First-principles data

unsupported (001) nanosheet comprising 6 cationic layers of m-ZrO2 (P21/c), 2 Cl in place of one O, substitution density 1 per 27 Å² on each surface by r2SCAN+rVV10 (remark: the same calculation in HSE06 missed its lab check; the k-mesh can miss a band edge) -> ionisation potential from the bulk valence band maximum averaged over the two faces 8.40 eV
unsupported 12-cation-layer Hf0.5Zr0.5O2 (011) slab cleaved from the centrosymmetric orthorhombic Pbcn phase, 4.9 x 5.7 x 5.2 Å reference cell for hkl, interleaved Hf and Zr planes, uncovered surfaces by r2SCAN+rVV10 (remark: the same calculation in HSE06 missed its lab check; the k-mesh can miss a band edge) -> ionisation potential from the bulk valence band maximum at the higher-vacuum-level face 8.05 eV, ionisation energy from the bulk band edge (face with the lower vacuum level) 7.66 eV
a free-standing (011) film of 12 cation layers cut from polar orthorhombic (Pca21) HfO2, polar axis c, with 1 × (OH⁻ added on the positive face and H⁺ added on the negative face) per 37 Å² cell by r2SCAN+rVV10 (remark: not checked against measurements; sensitive to the arrangement of H; the k-mesh can miss a band edge) -> ionisation potential at the positive polar surface 6.97 eV, IP (P⁻ surface) 5.48 eV, electron affinity of the positive polar surface 3.06 eV, electron affinity (negative polarization face) 1.57 eV, calculated band-gap energy (counting any surface states) 3.9 eV